{"formula": "SrBe2F6", "sg": "C2/c", "xc": "r2SCAN", "hole effective mass along [001] [m₀]": 2.2, "hole effective mass along a* [m₀]": 44, "m*h,b [m₀]": 45}
{"formula": "K3HBrCl", "sg": "P21/m", "xc": "r2SCAN+rVV10", "m*h,b [m₀]": 3.1, "mh* (11° from c*) [m₀]": 26}
{"formula": "rhombohedral FrTlBr2", "sg": "R-3m", "xc": "r2SCAN+rVV10", "hole eff. mass (ab plane) [m₀]": 1.7, "hole effective mass along [001] [m₀]": 2.1}
{"formula": "orthorhombic La9Ni5O19", "sg": "Fmm2", "xc": "r2SCAN+U", "m*h,a [m₀]": 0.69}
{"formula": "Bi2O2S", "sg": "C2/c", "xc": "r2SCAN", "effective mass of holes at 6° to the bc-plane normal [m₀]": 0.59, "hole mass 6° off the c-axis [m₀]": 1.9, "m*h,b [m₀]": 3.5}
{"formula": "orthorhombic Ni3V2Se8", "sg": "Pbam", "xc": "r2SCAN", "m*h,a [m₀]": 1.4, "m*h,b [m₀]": 1.8, "hole effective mass along [001] [m₀]": 2.6}
{"formula": "monoclinic HgP2", "sg": "P2_1/c", "xc": "r2SCAN", "hole effective mass along [001] [m₀]": 0.10, "hole effective mass along a* [m₀]": 0.89, "m*h,b [m₀]": 3.3}
{"formula": "monoclinic MgCdSe2", "sg": "Pc", "xc": "r2SCAN+rVV10", "hole effective mass at 7 degrees from the crystallographic a direction [m₀]": 0.47, "m*h,b [m₀]": 2.6, "mh* (7° from c*) [m₀]": 3.1}
{"formula": "monoclinic CsRb2YCl6", "sg": "P2_1/c", "xc": "r2SCAN+rVV10", "mh* (7° from c*) [m₀]": 4.6, "m*h,b [m₀]": 20, "hole effective mass at 7 degrees from the crystallographic a direction [m₀]": 21}
{"formula": "orthorhombic CaSnN2", "sg": "Pna2_1", "xc": "r2SCAN", "hole effective mass along [001] [m₀]": 0.72, "m*h,b [m₀]": 5.0, "m*h,a [m₀]": 9.2}
{"formula": "Gd6SeO12", "sg": "R-3", "xc": "r2SCAN", "hole eff. mass (ab plane) [m₀]": 4.5, "hole effective mass along [001] [m₀]": 9.1}
{"formula": "monoclinic Ag3HfF9", "sg": "Cc", "xc": "r2SCAN", "m*h,b [m₀]": 5.8, "hole effective mass at 8 degrees from the crystallographic a direction [m₀]": 20}
{"formula": "triclinic Ba3Al2(PO4)4", "sg": "P-1", "xc": "r2SCAN", "mh* at 15° from [111] [m₀]": 14, "mh* at 20° from [1−1−1] [m₀]": 29}
{"formula": "monoclinic CePaV2O8", "sg": "C2", "xc": "r2SCAN+U", "hole mass 6° off the c-axis [m₀]": 2.2, "effective mass of holes at 6° to the bc-plane normal [m₀]": 14, "m*h,b [m₀]": 30}
{"formula": "monoclinic LiBiB2O5", "sg": "C2/c", "xc": "r2SCAN", "mh* at 6° from [101] [m₀]": 2.0, "m*h,b [m₀]": 4.8, "mh* at 4° from [10−1] [m₀]": 5.6}
{"formula": "monoclinic Sn3Te2I2", "sg": "C2/m", "xc": "r2SCAN+rVV10", "m*h,b [m₀]": 0.075, "hole effective mass at 3 degrees from the crystallographic a direction [m₀]": 0.30, "mh* (3° from c*) [m₀]": 2.5}